Computed values

* cubic Ta-Sn-Au compound Ta12SnAu3 (Fm-3): DFT-HSE06 atomic volume 18.0 A^3/atom